First-principles data

## TaSnPt2Se8 [Pm, No. 6]
TM results
density of states within about 0.4 eV of the Fermi level: 0.261 states/eV per atom

## Sr2IrZn [R3m, No. 160]
DFT (PBEsol) results
density of states within about 0.4 eV of the Fermi level: 0.583 states/eV per atom

## Ni8Ge [I4/mmm, No. 139], Cu dopant on a Ni site (Cu_Ni) (next to 1 Ge and 11 Ni), substitution level 1/24
DFT (PBEsol) results
density of states within about 0.4 eV of the Fermi level: 1.436 states/eV per atom
spin polarisation near the Fermi level: -26.58 %
net spin moment of the cell: 5.929 μB
largest spin moment on one atom: 0.322 μB

## Co2FeAl [Fm-3m], Cd substituting for Al, 1 in 8
hybrid DFT (HSE06) results
remark: doubtful: the cells may be in different spin or electronic states, so their differences needn't come from the stated change
density of states within about 0.4 eV of the Fermi level: 0.272 states/eV per atom
spin polarisation near the Fermi level: -1.37 %
net spin moment of the cell: 45.04 μB

## BaMg2PtAu [I4mm, No. 107]
DFT (PBEsol) results
density of states within about 0.4 eV of the Fermi level: 0.410 states/eV per atom

## TiGaF6 [R-3], Sn substituting for Ti, 1 in 4
DFT (r2SCAN) results
density of states within about 0.4 eV of the Fermi level: 0.136 states/eV per atom
spin polarisation near the Fermi level: 99.94 %
net spin moment of the cell: 2 μB
largest spin moment on one atom: 0.531 μB

## Nb5Ga3 [I4/mcm, No. 140]
r²SCAN+SOC results
density of states within about 0.4 eV of the Fermi level: 0.625 states/eV per atom

## PdAgS4 [P2/c, No. 13], neutral Pd monovacancy (V_Pd), 24-atom simulation cell
WC results
remark: doubtful: the cell's symmetry or starting geometry may have kept it from a lower structure
density of states within about 0.4 eV of the Fermi level: 0.510 states/eV per atom

## A15 Ta3Au, Re dopant on an Au site (Re_Au), substitution level 1/8
r²SCAN+SOC results
density of states within about 0.4 eV of the Fermi level: 0.934 states/eV per atom

## La2Rh4ZnGe3 [P-4m2, No. 115], neutral Rh antisite on the Ge site (Rh_Ge) (5-fold site), 30-atom simulation cell
DFT (PBEsol) results
density of states within about 0.4 eV of the Fermi level: 0.598 states/eV per atom

## La2Pt3AgSn4 [P-4m2, No. 115], Bi dopant on a Sn site (Bi_Sn) (site 2 of 3), substitution level 1/16
HISS results
density of states within about 0.4 eV of the Fermi level: 0.341 states/eV per atom

## Sc2Zn3Si [Fmmm, No. 69]
DFT (PBEsol) results
density of states within about 0.4 eV of the Fermi level: 0.551 states/eV per atom

## titanium aluminide [Pmma, No. 51], Hf dopant on a Ti site (Hf_Ti) (next to 6 Al and 6 Ti), substitution level 1/16
DFT (PBEsol) results
density of states within about 0.4 eV of the Fermi level: 0.974 states/eV per atom

## TaV3Mn4Co8 [Pm-3m]
DFT (r2SCAN) results
density of states within about 0.4 eV of the Fermi level: 0.536 states/eV per atom
spin polarisation near the Fermi level: 72.16 %
largest spin moment on one atom: 3.507 μB
energy of mixing from TaMnCo2 and VMnCo2 in the Fm-3m structure: 5.860 meV/atom

## TiAu4 [I4/m], Al substituting for Au, 25% Al
LDA+SOC results
remark: doubtful: the average over energy may be far from the value at the Fermi level itself, and can even change the other way
density of states within about 0.4 eV of the Fermi level: 0.641 states/eV per atom

## Pd4Ni2Ge2Si [Amm2, No. 38], neutral Pd antisite on the Si site (Pd_Si), 36-atom simulation cell
DFT (r2SCAN) results
density of states within about 0.4 eV of the Fermi level: 0.427 states/eV per atom

## IrNi3Se8, neutral Ir antisite on the Ni site (Ir_Ni) in a sheet, 36-atom simulation cell
DFT (PBEsol) results
density of states within about 0.4 eV of the Fermi level: 0.516 states/eV per atom

## Hf3NiSi3 [C2/m], Ge substituting for Si (next to 7 Hf, 1 Ni and 1 Si), 1 in 18
DFT (PBEsol) results
density of states within about 0.4 eV of the Fermi level: 0.442 states/eV per atom

## La4O [Pm-3m, No. 221]
hybrid DFT (HSE06) results
density of states within about 0.4 eV of the Fermi level: 0.927 states/eV per atom

## Ti7GaN2 [Fm-3m], H substituting for N, 1 in 8
HSE12 results
remark: doubtful: the average over energy may be far from the value at the Fermi level itself, and can even change the other way
density of states within about 0.4 eV of the Fermi level: 0.533 states/eV per atom

## Ba3Sr3Ca8 [P-1]
hybrid DFT (HSE06) results
density of states within about 0.4 eV of the Fermi level: 1.029 states/eV per atom

## ZrCo3Si2 [P6/mmm], neutral C interstitial, 36-atom cell
HSEsol results
density of states within about 0.4 eV of the Fermi level: 0.297 states/eV per atom

## CrZn6 [I4/mmm, No. 139]
optPBE-vdW results
density of states within about 0.4 eV of the Fermi level: 0.455 states/eV per atom
largest spin moment on one atom: 1.664 μB

## RhPtNiAl3 [P4mm, No. 99], neutral N interstitial defect (N_i), 24-atom simulation cell
WC results
density of states within about 0.4 eV of the Fermi level: 0.355 states/eV per atom